Simulation summary

a Si dangling bond (backed by three Si) with added CH3 near the interface of SiO2 on Si0.75Ge0.25(001) strained to Si, 0.8 Å into the Si0.75Ge0.25 from interface 2
functional: HISS
remark: one site in one model; shallow levels aren't counted; a lower structure may be missing; its depth differs with its charge
q (E_VBM ≤ EF ≤ E_CBM, Si0.75Ge0.25): 0.00 e

α-cristobalite SiO2(101) surface with 4.9 single silanol groups/nm², reaction O-Sn(OMe)3* + H2O → O-Sn(OH)(OMe)2* + MeOH (co-reactant's ligand exchange; following O-H* + Sn(OMe)4 → O-Sn(OMe)3* + MeOH; the grafted Sn is bonded to one O and one OH of the surface), 1.63 nm² cell
functional: HSE06-D3(BJ)//r2SCAN+rVV10
remark: r2SCAN+rVV10 missed its lab check on barriers
activation energy from the adsorbed state: 0.43 eV
transition-state energy relative to the separated reactants: -0.44 eV
backward activation energy from the adsorbed product complex: 0.36 eV
overall kinetic barrier (largest E_later − E_earlier over all pairs of states, counting desorption): 0.95 eV

wurtzite Al0.75Y0.25N(0001) capacitor with short-circuited Mo(110) electrodes, 8 cation planes thick, ordered alloy with zigzag chains of the rarer cation, bcc Mo strained to fit the film, single domain
functional: r2SCAN+rVV10
remark: not checked against measurements; the electrode is strained by up to 5.1%; an interface reacted
ratio of the out-of-plane polarization in the middle of the film to that of the bulk: 103 %

zinc blende cadmium telluride, vacancy on the Cd sublattice, in its lowest form at each charge
functional: HSE
remark: not checked against measurements
thermodynamic transition level ε(0/-2) relative to the valence band maximum at a hydrostatic volumetric strain of -1.5%: 0.508 eV
thermodynamic transition level ε(0/-2) relative to the valence band maximum at a hydrostatic volumetric strain of +1.5%: 0.595 eV
defect level (0/-2) above Ev with -2% biaxial strain in the (001) plane, in the energetically preferred orientation: 0.511 eV
defect level (0/-2) above Ev with +2% biaxial strain in the (001) plane, in the energetically preferred orientation: 0.527 eV
(0/-2) charge transition level above the VBM at -1% strain under uniaxial stress along [110], most favorable defect orientation: 0.524 eV
(0/-2) charge transition level above the VBM at +1% strain under uniaxial stress along [110], most favorable defect orientation: 0.546 eV

amorphous oxide of In and Ga in the atomic ratio 1:1, O atom (bonded to 2 In and 1 Ga; 3.08 Å from the defect) at an O vacancy holding two H (charge 0; as two H on metals; the missing O was bonded to 2 In and 2 Ga; nearest metals Ga at 2.2 Å, Ga at 2.2 Å, In at 2.3 Å, In at 2.8 Å and In at 3.4 Å)
functional: r²SCAN
remark: such values missed their lab check; a learned potential made the glass
¹⁷O NMR quadrupolar coupling parameter C_Q: 5.87 MHz
electric-field-gradient (EFG) asymmetry η: 0.23

HfO2 (polar orthorhombic Pca2₁) doped with Sr on 6.25% of the cation sublattice and charge-balanced by vacancies on 3.12% of O sites, (111) film at +2% biaxial strain, one quasi-random Hf30Sr2O62 cell, uniform polarization reversal with the polar and spacer layers swapping roles
functional: r2SCAN+rVV10
remark: the polar phase is strongly distorted
average anion displacement during polarization switching, measured against the cations: 0.360 angstrom
path-averaged dynamical charge of the anion: -1.96 e

amorphous phase of HfAl2O5, reaction Hf-O + NH3 → Hf-NH2 + H-O of one molecule with one Hf-O bond, at one 2 Å bond picked as typical, with the attacked Hf bonded to 7 O, and the leaving O to 1 Al and 2 Hf at angles of 103° and 121° to the bond, at the transition state
functional: r2SCAN+rVV10
remark: a learned potential made the glass; other bonds change too; the attacked bond doesn't fully break
imaginary wavenumber ν̃‡ with the spectator glass atoms fixed: 877 1/cm
r(Hf_attacked–O_leaving): 2.12 angstrom
Hf–N_mol distance at the attacked Hf: 2.41 angstrom
N(molecule)–H(transferred) distance: 1.30 angstrom
distance between the leaving O and the transferred H: 1.21 angstrom

clean Ag(111), adsorbed product of the step N2H4 → NHNH2* + H* (N2H4 dissociates at a bond to H), coverage 0.87 per nm²
functional: r2SCAN on r2SCAN+rVV10 geometries
remark: the product may have lower forms
Φ_(surface+adsorbate): 3.87 eV